Computed values

formula & symmetry & case & theory & remark & result & experiment \\
\hline
calcium hydride fluoride & F4̄3m, no. 216 & Y replacing Ca (YCa), site fraction 1/8 & SevenNet-l3i5+D3(BJ) (machine-learned potential) & - & ΔE_sub 0.05 eV & - \\
tantalum & - & thin (110)-oriented layer, approx. thickness 14 Å, Mo instead of the outermost Ta & r²SCAN & - & DOS near EF (about ±0.2 eV) 1.135 states/eV per atom & - \\
ordered Sn₀.₂₅Si₀.₇₅ & P4̄m2, no. 115 & Sb replacing Sn (SbSn), site fraction 1/8 & DFT-LDA & doubtful: it includes the strain energy of another functional's geometry & ΔE_sub 0.55 eV & - \\
Si5Ge3Sn2 & R3m & Sb substituting for Sn (next to 4 Si), 16.7% Sb & r²SCAN & - & lattice parameter a 4.053 Å; length of lattice vector c 49.84 Å; average distance from the dopant site to its 4 nearest neighbors 2.582 Å; per-atom volume change ΔV/V0 -0.084 % & - \\
Ba₃HfO₉Ti₂ & Pmm2, no. 25 & neutral Hf on the Ba site (HfBa) (site 2 of 2), 30-atom supercell & GGA-PBE & - & mean radial displacement of the defect's first coordination shell (positive outward) -0.080 Å; largest displacement of a host atom 0.224 Å & - \\
HfZrO4 & Pban & Y substituting for Hf, 1 in 4 & MACE-MPA-0+D3(BJ) (machine-learned potential) & - & ΔE_sub 1.98 eV & - \\
GeNiPt₃Si₃ & Pm, no. 6 & - & GGA-PBE & - & DOS near EF (about ±0.4 eV) 0.300 states/eV per atom; mixing energy relative to Pt₄GeSi₃ and Ni₄GeSi₃ in the Pm structure 4.680 meV atom⁻¹ & - \\
InAl2N2P & P3m1 & - & GGA-PBEsol & - & computed electronic band gap 0.00 eV & - \\
AlC₂V & P6₃mc, no. 186 & (101̄0) face, 14.3 Å thick film & PET-OMat-S (machine-learned potential) & - & surface energy 1.73 J/m² & - \\
Al₂NP & P4̄m2, no. 115 & (100) face, 16.0 Å thick film & r²SCAN & - & E_vac − E_CBM 3.98 eV & - \\
manganese phosphide & Pnma, no. 62 & (001) face, 8.7 Å thick film & PET-MAD-S 1.6 (machine-learned potential) & - & surface energy 2.57 J/m² & - \\
4H-zinc sulfide & - & (112̄0) face, 9.5 Å thick film & GGA-PBEsol & - & computed electronic band gap 2.55 eV & bulk ZnS (4H, P63mc): band gap = 3.85 eV \\